Computed values

| Formula | Symmetry | System | Functional | Remark | Isotropic hyperfine parameter a for ¹⁷O [MHz] | ¹⁷O dipolar hyperfine coupling T (A∥ = a_iso + 2T) [MHz] |
|---|---|---|---|---|---|---|
| alpha-quartz SiO2 | P3221 | Ge on Si's site, charge -1, spin 1/2, about C1 symmetry, nucleus: O with 1 Si at 1.58 Å and 1 Ge at 1.81 Å, 1.81 Å from the atom with the most spin | r2SCAN on HSE06 geometries | a lower, rearranged state exists; in a test radical the isotropic part was over 25% off the all-electron value | -60.0 | -3.33 |
| monoclinic HfO2 | - | Mo_{i} defect, charge +3, spin 1/2, about C1 symmetry, nucleus: O with 1 Mo at 2.04 Å and 3 Hf at 2.17 to 2.18 Å, 2.04 Å from the atom with the most spin | r2SCAN on HSE06 geometries | in a test radical the isotropic part was over 25% off the all-electron value | -5.04 | -7.89 |